Formula; Space group; System; Theory; Remark; Result; expt.
CaBi2O4; C2/m; La substitutional on Ca; hybrid DFT (HSE06); -; "(+1/0) thermodynamic transition level above the valence band edge 2.90 eV; donor ionization energy (+1/0) 0.02 eV"; -
Cu2MgSiS4; I-42m; antisite Si on the Mg sublattice; hybrid DFT (HSE06); -; "(−1/−2) thermodynamic transition level above the valence band edge 2.57 eV; (−1/−2) thermodynamic transition level below the conduction band edge 0.40 eV"; -
HgCd2S3; Cmc21; Li substitutional on Hg; hybrid DFT (HSE06); -; "(+1/−1) thermodynamic transition level above the valence band edge 0.24 eV; (+1/−1) thermodynamic transition level below the conduction band edge 1.38 eV"; -
cubic scandium(III) oxide; Ia-3; H in an interstitial position; DFT (r2SCAN); -; (+1/−1) thermodynamic transition level above the valence band edge 2.97 eV; -
Zn2SnSiP4; I-4; Al substitutional on Sn; r2SCAN with HSE06 band edges; -; "acceptor ionization energy (0/−1) 0.04 eV; (0/−1) thermodynamic transition level below the conduction band edge 1.91 eV"; -
Hg2PBrCl; C2/m; S substitutional on Cl; DD-RSH-CAM; -; "(+3/+1) thermodynamic transition level above the valence band edge 0.45 eV; (+3/+1) thermodynamic transition level below the conduction band edge 2.07 eV; (+1/−1) thermodynamic transition level above the valence band edge 1.15 eV; (+1/−1) thermodynamic transition level below the conduction band edge 1.38 eV"; -
CaB4S7; Pmn21; S vacancy, at (0.12, 0.33, 0.47) on the 4b Wyckoff position; DD-RSH-CAM; further charges may be stable; "(+2/0) thermodynamic transition level above the valence band edge 2.39 eV; (+2/0) thermodynamic transition level below the conduction band edge 1.79 eV; acceptor ionization energy (0/−1) 2.51 eV; (0/−1) thermodynamic transition level below the conduction band edge 1.67 eV; (−1/−2) thermodynamic transition level above the valence band edge 2.84 eV; (−1/−2) thermodynamic transition level below the conduction band edge 1.34 eV"; -
Sc4SeS5; C2/m; F substitutional on S, 4i position, fractional coordinates 0.34, 0, 0.67; r2SCAN with HSE06 band edges; Its formation energy is below zero at every Fermi level, so either the crystal takes up this defect in bulk, or a competing phase that would limit it isn't listed; "(+1/0) thermodynamic transition level above the valence band edge 0.97 eV; donor ionization energy (+1/0) 0.02 eV"; -
SrZrF6 (strontium hexafluorozirconate); Cmme; S substitutional on F, Wyckoff position 8m (0, 0.08, 0.15); hybrid DFT (HSE06); further charges may be stable; "(+3/+1) thermodynamic transition level above the valence band edge 3.41 eV; (+3/+1) thermodynamic transition level below the conduction band edge 5.31 eV; (+1/0) thermodynamic transition level above the valence band edge 4.27 eV; donor ionization energy (+1/0) 4.45 eV; acceptor ionization energy (0/−1) 4.30 eV; (0/−1) thermodynamic transition level below the conduction band edge 4.42 eV"; -
Mg4TiN4; P-1; Mg on Ti's site; r2SCAN with HSE06 band edges; further charges may be stable; "acceptor ionization energy (0/−1) 0.89 eV; (0/−1) thermodynamic transition level below the conduction band edge 1.89 eV; (−1/−2) thermodynamic transition level above the valence band edge 1.69 eV; (−1/−2) thermodynamic transition level below the conduction band edge 1.09 eV"; -
Mg2CdZn2Te5; I-4m2; F substitutional on Te, 4f position, fractional coordinates 0, 0.5, 0.65; r2SCAN+rVV10 with HSE06 band edges; -; "(+1/−1) thermodynamic transition level above the valence band edge 1.65 eV; (+1/−1) thermodynamic transition level below the conduction band edge 0.68 eV"; -
Zn4SeS3; R3m; H in an interstitial position; DD-RSH-CAM; -; "(+1/−1) thermodynamic transition level above the valence band edge 2.20 eV; (+1/−1) thermodynamic transition level below the conduction band edge 1.14 eV"; -
BiO2 (bismuth tetroxide); C2/c; N substitutional on O, Wyckoff site 8f, x = 0.18, y = 0.44, z = 0.66; r2SCAN with HSE06 band edges; further charges may be stable; "(+3/+1) thermodynamic transition level above the valence band edge 1.57 eV; (+3/+1) thermodynamic transition level below the conduction band edge 0.78 eV; (+1/−1) thermodynamic transition level above the valence band edge 1.73 eV; (+1/−1) thermodynamic transition level below the conduction band edge 0.61 eV"; -
Bi2Si3O9; P63/m; C substitutional on O, 12i position, fractional coordinates 0.08, 0.66, 0.61; hybrid DFT (HSE06); -; "(+1/−1) thermodynamic transition level above the valence band edge 2.50 eV; (+1/−1) thermodynamic transition level below the conduction band edge 2.58 eV; (−1/−2) thermodynamic transition level above the valence band edge 3.54 eV; (−1/−2) thermodynamic transition level below the conduction band edge 1.54 eV"; -
Cu2BeSiTe4; I-42m; Li substitutional on Be; r2SCAN+rVV10 with HSE06 band edges; -; "acceptor ionization energy (0/−1) 0.04 eV; (0/−1) thermodynamic transition level below the conduction band edge 0.78 eV"; -
Ba3SrZn2W2O12; R3m; F substitutional on O, at (0.17, 0.83, 0.58) on the 9b Wyckoff position; hybrid DFT (HSE06); further charges may be stable; "(+1/0) thermodynamic transition level above the valence band edge 3.96 eV; donor ionization energy (+1/0) 0.53 eV"; -
fergusonite yttrium niobate; C2/c; F substitutional on O, Wyckoff site 8f, x = 0.16, y = 0.29, z = 0.66; hybrid DFT (HSE06); further charges may be stable; "(+1/0) thermodynamic transition level above the valence band edge 3.95 eV; donor ionization energy (+1/0) 1.29 eV; acceptor ionization energy (0/−1) 4.62 eV; (0/−1) thermodynamic transition level below the conduction band edge 0.62 eV"; -
calcite-type ScBO3; R-3c; interstitial H; hybrid DFT (HSE06); -; "(+1/−1) thermodynamic transition level above the valence band edge 4.37 eV; (+1/−1) thermodynamic transition level below the conduction band edge 1.93 eV"; -
NaCl-type barium monoxide; -; O vacancy; DD-RSH-CAM; further charges may be stable; "(+2/+1) thermodynamic transition level above the valence band edge 3.02 eV; (+2/+1) thermodynamic transition level below the conduction band edge 1.56 eV"; -
diamond cubic Si; Fd-3m; In on Si's site; r2SCAN with HSE06 band edges; further charges may be stable; "acceptor ionization energy (0/−1) 0.24 eV; (0/−1) thermodynamic transition level below the conduction band edge 0.91 eV"; Si (Fd-3m): defect level above the valence band 0.16 eV (for In, 300 K, acceptor), defect level above the valence band 0.157 eV (for In, shallow acceptor)
BiInS3; P21/m; Co on In's site; r2SCAN+rVV10 with HSE06 band edges; -; "(−1/−2) thermodynamic transition level above the valence band edge 1.81 eV; (−1/−2) thermodynamic transition level below the conduction band edge 0.16 eV"; -
yavapaiite-type BaGe(PO4)2; -; C substitutional on O, crystallographic position 8j, x/a = 0.02, y/b = 0.25, z/c = 0.32; hybrid DFT (HSE06); further charges may be stable; "(−1/−2) thermodynamic transition level above the valence band edge 5.16 eV; (−1/−2) thermodynamic transition level below the conduction band edge 1.38 eV"; -
Y3Au3Bi4; I-43d; Mg substitutional on Y; hybrid DFT (HSE06); -; "acceptor ionization energy (0/−1) 0.00 eV; (0/−1) thermodynamic transition level below the conduction band edge 0.74 eV"; -
AuGaS2; Cc; N substitutional on S, at (0.26, 0.17, 0.77), Wyckoff 4a; r2SCAN with HSE06 band edges; further charges may be stable; "acceptor ionization energy (0/−1) 0.42 eV; (0/−1) thermodynamic transition level below the conduction band edge 1.72 eV"; -
ScOCl (scandium oxychloride); Pmmn; Zr substitutional on Sc; hybrid DFT (HSE06); -; "(+1/0) thermodynamic transition level above the valence band edge 4.93 eV; donor ionization energy (+1/0) 1.07 eV; acceptor ionization energy (0/−1) 5.61 eV; (0/−1) thermodynamic transition level below the conduction band edge 0.39 eV"; -
CaMg2Bi2; P-3m1; Fe substitutional on Mg; hybrid DFT (HSE06); -; "acceptor ionization energy (0/−1) 0.73 eV; (0/−1) thermodynamic transition level below the conduction band edge 0.39 eV"; -
CdAl4Sb4S; R3m; H in an interstitial position; r2SCAN+rVV10 with HSE06 band edges; -; "(+1/−1) thermodynamic transition level above the valence band edge 0.48 eV; (+1/−1) thermodynamic transition level below the conduction band edge 0.87 eV"; -
Zr2N2Se; P63/mmc; C substitutional on N; r2SCAN with HSE06 band edges; -; "(+3/+2) thermodynamic transition level above the valence band edge 0.06 eV; (+3/+2) thermodynamic transition level below the conduction band edge 1.10 eV; acceptor ionization energy (0/−1) 0.27 eV; (0/−1) thermodynamic transition level below the conduction band edge 0.88 eV"; -
Be2Sn2As3P; C2; C on P's site; hybrid DFT (HSE06); -; "acceptor ionization energy (0/−1) 0.03 eV; (0/−1) thermodynamic transition level below the conduction band edge 1.33 eV"; -
Pb4ZrTi3O12 (PZT 25/75); I4mm; N substitutional on O, Wyckoff position 8d at (0.25, 0, 0.82); hybrid DFT (HSE06); -; "(+1/0) thermodynamic transition level above the valence band edge 0.66 eV; donor ionization energy (+1/0) 2.67 eV; acceptor ionization energy (0/−1) 0.69 eV; (0/−1) thermodynamic transition level below the conduction band edge 2.63 eV"; -
alpha-quartz silicon dioxide; P3221; B–As complex (B_Si–As_Si); hybrid DFT (HSE06); -; "(+1/0) thermodynamic transition level above the valence band edge 0.72 eV; donor ionization energy (+1/0) 7.06 eV"; -
PdSe2 (palladium diselenide); P21/c; Br substitutional on Se; hybrid DFT (HSE06); further charges may be stable; "acceptor ionization energy (0/−1) 0.75 eV; (0/−1) thermodynamic transition level below the conduction band edge 0.29 eV"; -